Q: What does r2SCAN give for Nb2W3 [Fmmm, #69]?
A: The cell volume per atom is 16.6 Å3/atom.

Q: What does SevenNet-0 (machine-learned potential) give for Pb3S2Se [P-3m1, #164] (+1.5% uniaxial strain along [0001])?
A: The lowest ω_opt(Γ) (< 0 if imaginary) is 32.18 1/cm.

Task: estimate the PBE result for YFe3GaBi [P-6m2, #187] (remark: not the ground state).
Answer: DOS near EF (about ±0.2 eV) 0.875 states/eV per atom, spin polarization P close to the Fermi level -10.57 % and maximum spin magnetic moment on a single atom 1.957 Bohr magnetons

Task: estimate the r2SCAN+rVV10 result for WTiMo2Se8 [Pm, #6].
Answer: DOS near EF (about ±0.4 eV) 0.382 states/eV per atom